Simulation summary

reaction Sc(N(CH3)2)3(g) + 3/2 [AlI3]2(g) + 3 H2(g) → Al3Sc(s) + 3 HCN(g) + 3 CH4(g) + 9 HI(g) by RPBE//rev-vdW-DF2 (remark: this method missed its lab check, putting depositions too far uphill) -> electronic reaction energy 10.91 eV, reaction free energy with each gas at 1 bar (200 °C) 3.47 eV, reaction free energy with each gas at 1 bar (300 °C) 2.14 eV, reaction free energy with each gas at 1 bar (400 °C) 0.81 eV